Simulation summary

Within TASK, an O vacancy with 2 N in place of 2 O beside it near the interface of amorphous Al2O3 on bixbyite In2O3(001) (0.1 Å into the amorphous Al2O3 from interface 1) (remark: one site in one model; includes a wider rearrangement of the stack; the same calculation in HSE06 missed its lab check) is found to have a +3/+2 transition level above the VBM of bixbyite In2O3 of 0.43 eV and a +2/0 transition level above the VBM of bixbyite In2O3 of 0.89 eV.